PBEsol ΔSCF on r2SCAN+rVV10 geometries gives an S atom (in HHfI2S; bonded to H and Hf; accepting an H bond from O) of the adsorbed product of the step O-HfI3* + H2S → O-HfI2(SH)* + HI (earlier: HfI4 binds at O-H and loses I as HI) on (101)-oriented α-cristobalite SiO2 with a single-silanol surface concentration of 4.9 × 10¹⁴ cm⁻² (θ = 0.61 nm⁻²) (remark: its lab check passed, but had no case like this; the product may have lower forms) a S 2p3/2 core-level binding energy (CLBE, from the surface's pre-adsorption vacuum level, aligned to one measured peak) of 167.92 eV. RPBE ΔSCF on r2SCAN+rVV10 geometries predicts that an S atom (bonded to H and C, and to Ir of the surface) of intact adsorbed EtSH on 0.25 ML O(fcc)/Ir(111)-(2×2) (θ = 0.98 nm⁻²) (remark: its lab check passed, but had no case like this) has a S 2p3/2 core-level binding energy relative to EF (calibrated against one experimental peak) of 163.52 eV. r2SCAN ΔSCF on r2SCAN+rVV10 geometries predicts that an S atom (bonded to H, and to 3 Cu of the surface) of intact adsorbed SH on bare Cu(111) surface (θ = 1.14 nm⁻²) has a S 2p3/2 core-level binding energy relative to EF (calibrated against one experimental peak) of 161.97 eV. RPBE ΔSCF on r2SCAN+rVV10 geometries gives an S atom (in CH3S; bonded to C, and to 3 Mo of the surface) of reacted MeSH (split into CH3S (on Mo) and H (on Mo)) on bare Mo(110) (coverage 0.89 per nm²) (remark: its lab check passed, but had no case like this; other products may be lower) a S 2p3/2 core-level binding energy relative to EF (calibrated against one experimental peak) of 162.88 eV. PBEsol ΔSCF on r2SCAN+rVV10 geometries gives an S atom (in C6H13S; bonded to C, and to 3 Ru of the surface) of reacted HexSH (split into C6H13S (on Ru) and H (on Ru)) on bare Ru(0001) surface (θ = 0.99 nm⁻²) (remark: its lab check passed, but had no case like this; other products may be lower) a S 2p3/2 core-level binding energy relative to EF (calibrated against one experimental peak) of 162.87 eV. r2SCAN ΔSCF on r2SCAN+rVV10 geometries predicts that an S atom (bonded to H and C, and to Hf of the surface; donating an H bond to O) of intact adsorbed BuSH on hydroxylated monoclinic HfO2(-111) surface (2.3 terminal OH/nm², 2.3 bridging OH/nm²) (θ = 0.76 nm⁻²) (remark: its lab check passed, but had no case like this) has a S 2p3/2 core-level binding energy (CLBE, from the surface's pre-adsorption vacuum level, aligned to one measured peak) of 168.23 eV. r2SCAN ΔSCF on r2SCAN+rVV10 geometries predicts that an S atom (bonded to H and C, and to 2 W of the surface) of intact adsorbed MeSH on bare W(110) surface (θ = 0.88 nm⁻²) (remark: its lab check passed, but had no case like this; at best metastable, as a reacted form is lower) has a S 2p3/2 core-level binding energy relative to EF (calibrated against one experimental peak) of 164.22 eV. HSE06 ΔSCF on r2SCAN+rVV10 geometries predicts that an S atom (in SH; bonded to H, and to Si of the surface; donating an H bond to N) of reacted H2S (split into SH (on Si) and H (on N)) on clean β-Si3N4(0001) surface (θ = 0.67 nm⁻²) (remark: its lab check passed, but had no case like this; the surface is metastable, as it has a lower form; other products may be lower) has a S 2p3/2 core-level binding energy (CLBE, from the surface's pre-adsorption vacuum level, aligned to one measured peak) of 167.35 eV. r2SCAN ΔSCF on r2SCAN+rVV10 geometries gives an S atom (in CH3O3S; bonded to 3 O and C; accepting 2 H bonds from O) of the adsorbed product of the step OH* + MeSO3H → O3SMe* + H2O on (0001)-oriented α-Al2O3 with its surface hydroxylated to 15.3 bridging OH per nm² (θ = 0.73 nm⁻²) (remark: its lab check passed, but had no case like this; the product may have lower forms) a S 2p3/2 core-level binding energy (CLBE, from the surface's pre-adsorption vacuum level, aligned to one measured peak) of 172.75 eV.